PBEsol run on 4H-Ge (0001) surface in P6₃/mmc, hexagonal, 19.7 Å film, hydrogen-capped finished: centre-to-centre vertical distance between the film's highest and lowest atoms other than hydrogen = 17.11 Å, minimum interatomic distance excluding H atoms = 2.442 Å